DFT results

bare Ru(0001), reaction [C4H9N]H* + HfCl4 → [C4H9N]HfCl3* + HCl at a full inhibitor layer of butylamine (bound by BuNH2 → C4H10N* + ½ H2; 2.5 per nm²), 1.57 nm² cell, gas at 10 Pa / transition-state theory on rev-vdW-DF2//r2SCAN+rVV10 (remark: not checked against measurements; from a constrained structure, not a true saddle; the products lie above the transition state; the separated products may be too high; with estimated vibrations) / log10 of the net rate per site in s⁻¹ at 150 °C, ignoring competing reactions: -13.2 / log10 of the net rate per site in s⁻¹ at 250 °C, ignoring competing reactions: -10.3 / log10 of the net rate per site in s⁻¹ at 350 °C, ignoring competing reactions: -8.4
magnesium oxide MgO (Fm-3m, no. 225), N_O, charge +2, spin 1/2, about C2v symmetry, nucleus: Mg with 5 O at 2.01 to 2.11 Å and 1 N at 2.33 Å, 2.33 Å from the atom with the most spin, mean of 2 alike / r2SCAN on HSE06 geometries (remark: this charge is never the stable one) / ²⁵Mg nuclear quadrupole coupling constant: 5.10 MHz / spin density integrated over the atom's Voronoi cell: 0.020 electrons
gas-phase reaction TeBr2 + NH3 → TeBr(NH2) + HBr / CCSD(T)//PBE0-D3(BJ) (remark: not checked against measurements) / reaction enthalpy change, ΔH_rxn (298 K): 53.2 kJ/mol
gas-phase ion-pair formation e⁻ + GaH2(OSiMe3) → GaH2⁺ + OSiMe3⁻ + e⁻ / CCSD(T)//ωB97X-D3(BJ) (remark: not checked against measurements) / 0 K thermochemical threshold energy: 8.87 eV